Simulation summary

When triclinic Zr12Y12ON18 in P1 (treated as non-magnetic) is calculated with r²SCAN, the atomic volume is 15.0 Å^3/atom. We ran r²SCAN on Ca3Cu4 in Cmcm and found that its net spin moment is 0.00 μB per atom. We ran r²SCAN+rVV10 on a neutral Fe vacancy (V_Fe) in tetragonal FeTbSi in P4/nmm (under iron-rich conditions) and found that its ΔE_f is 0.69 eV. We ran HSE06 on cubic Zn3Zr3N in Fd-3m and found that its calculated VBM–CBM gap is 0.00 eV.